First-principles data

According to HSE06, Be on Si's site next to N on C's site in 4H-SiC (space group P63mc) (4H polytype, charge 0, spin 1/2, on the hexagonal site of C and the hexagonal site of Si, about Cs symmetry, nucleus: Si with 4 C at 1.86 to 1.89 Å, 1.86 Å from the atom with the most spin) (remark: the isotropic part lacks core polarization) has a ²⁹Si isotropic hf coupling (A_xx + A_yy + A_zz)/3 of 24.2 MHz and an anisotropic part b of the silicon-29 hyperfine interaction (where A∥ = a + 2b) of 0.38 MHz.